Simulation summary

Al₂Be₉Cu₆Y₂ (R3̄m) was studied in GGA-PBE, where its magnetic moment equals 0.0 μB per atom. Within r²SCAN, BaBr₂·2H₂O (C2/c) is found to have a magnetic moment of 0.0 μB per atom.